DFT results

Br substituting for S (3-fold site) in Ag2Cr2SiS6 (C2/m) (1 in 18) was studied in GGA-PBEsol (remark: not the ground state), where its substitution energy equals 0.0 eV.
Silicon at the indium position (Si(In)) in RbInAs (C2/m) (1 out of 12) was studied in GGA-PBEsol (remark: doubtful), where its substitution energy equals 0.9 eV.
Rh substituting for Hf in cubic Hf3N4 (I-43d) (1 in 12) was studied in optB88-vdW (remark: doubtful: it includes the strain energy of another functional's geometry), where its substitution energy equals 6.8 eV.
Within MACE-MPA-0 (machine-learned potential), phosphorus at the oxygen position (P(O)) (3-fold site) in a sheet of PdSeO₃ (1 out of 18) (remark: doubtful: it relaxed to a cell whose proportions differ from the given one's by over 8%) is found to have a substitution energy of 0.9 eV.
Silver at the lead position (Ag(Pb)) in PtPb₂ (I4/mcm) (1 out of 16) was studied in HSE (remark: doubtful: it includes the strain energy of another functional's geometry), where its substitution energy equals 0.2 eV.
Within GGA-PBEsol, strontium at the potassium position (Sr(K)) (site 2 of 3) in RbK₃Au₂P₂ (Pm) (1 out of 12) (remark: doubtful) is found to have a substitution energy of 0.0 eV.
Within r²SCAN+rVV10, arsenic at the selenium position (As(Se)) (site 1 of 2) in Mo₂VSe₂Te₄ (P3m1) (1 out of 8) is found to have a substitution energy of 1.1 eV.
Within revTPSS, germanium at the aluminum position (Ge(Al)) (next to 3 Mg and 6 Y) in MgYAl (P31m) (1 out of 9) (remark: doubtful: it includes the strain energy of another functional's geometry) is found to have a substitution energy of -1.2 eV.